Calculated properties

Within r2SCANh, Ca4Ta2O9 [P-3c1] is found to have a theoretical lowest direct bandgap of 6.01 eV, a mass density of 5.50 g/cm³ and a formation energy ΔEcp relative to the most competing phases of 15 meV/atom.